First-principles data

Al4CdSe7 (space group C2/c, monoclinic)
functional: hybrid DFT (HSE06)
calculated minimum direct band gap: 1.838 eV